Compound, Symmetry, System, Theory, Remark, Work function φ [eV]
Pd-Cu-Ga compound Pd4Cu3Ga2, -, "thin (10-10)-oriented layer, ~7 Å thick, indexed on the ordered crystal's axes, outermost Cu replaced by Ag", r²SCAN, -, 4.42
vanadium oxide (VO), No. 129, "(100) slab, slab thickness = 9.8 Å", GGA-PBEsol, -, 3.40
La-Rh-Au compound La2Rh2Au, No. 65, "(110) slab, slab thickness = 11.4 Å", HISS, -, 2.59
V-Cr compound V5Cr, No. 194, "(10-10) slab, slab thickness = 12.8 Å", HSE, -, 4.09
yttrium aluminum carbide (YAlC), No. 63, "(110) slab, slab thickness = 9.7 Å", GGA-PBEsol, -, 3.27
CaPd2Zn2, I4/mmm, "(100) surface, 4.1 Å film", r²SCAN, -, 3.87
Ta-Mo compound Ta4Mo, -, "thin (100)-oriented layer, ≈11-Å-thick layer, film plane {210} in the underlying cubic frame, outermost Ta exchanged for Ni", HSE, -, 4.42
Ag-Ga compound Ag8Ga, No. 139, "(100) slab, slab thickness = 8.5 Å", SG4, -, 4.17
Ba-Pd-Au compound BaPd2Au, No. 166, "(10-10) slab, slab thickness = 6.7 Å", r²SCAN, -, 3.22
Sr-Pd-Ni-Ga compound SrPdNiGa5, No. 44, "(010) slab, slab thickness = 7.1 Å", r²SCAN, -, 3.87
Sc2O2ClBr, -, "Te atom occupying a Br lattice site (TeBr) in a sheet, substituted fraction x = 1/4", BLYP, doubtful, 6.08
Sc-Fe-Co compound Sc4FeCo3, -, "thin (100)-oriented layer, ≈9-Å-thick layer, film plane {110} in the underlying cubic frame, outermost Co exchanged for Ir", r²SCAN, doubtful, 4.22